DFT results

1. monoclinic cesium zinc phosphate: r2SCAN + SOC valence-band spin splitting Δv 0.00 meV, linear spin-splitting coefficient for holes 0.00 eV Å, magnitude of the conduction-band spin splitting 0.00 meV, spin-splitting strength α in the conduction band 0.00 eV Å
2. rubidium tellurite (No. 12): r2SCAN + SOC valence-band spin splitting Δv 0.00 meV, linear spin-splitting coefficient for holes 0.00 eV Å, magnitude of the conduction-band spin splitting 0.00 meV, spin-splitting strength α in the conduction band 0.00 eV Å
3. Sc7PBr12 (R-3): r2SCAN + SOC valence-band spin splitting Δv 0.00 meV, linear spin-splitting coefficient for holes 0.00 eV Å, magnitude of the conduction-band spin splitting 0.00 meV, spin-splitting strength α in the conduction band 0.00 eV Å
4. K2AgAlAs2 (Ibam): r2SCAN + SOC valence-band spin splitting Δv 0.00 meV, linear spin-splitting coefficient for holes 0.00 eV Å, magnitude of the conduction-band spin splitting 0.00 meV, spin-splitting strength α in the conduction band 0.00 eV Å
5. La5O4(SeO3)2Cl3 (C2/m): r2SCAN + SOC valence-band spin splitting Δv 0.00 meV, linear spin-splitting coefficient for holes 0.00 eV Å, magnitude of the conduction-band spin splitting 0.00 meV, spin-splitting strength α in the conduction band 0.00 eV Å
6. GaCoO3 (No. 148): r2SCAN + SOC valence-band spin splitting Δv 0.00 meV, linear spin-splitting coefficient for holes 0.00 eV Å, magnitude of the conduction-band spin splitting 0.00 meV, spin-splitting strength α in the conduction band 0.00 eV Å
7. CdBO3H (No. 14): r2SCAN + SOC valence-band spin splitting Δv 0.00 meV, linear spin-splitting coefficient for holes 0.00 eV Å, magnitude of the conduction-band spin splitting 0.00 meV, spin-splitting strength α in the conduction band 0.00 eV Å
8. C9H13NO6S (No. 4): r2SCAN + SOC valence-band spin splitting Δv 0.00 meV, magnitude of the conduction-band spin splitting 0.00 meV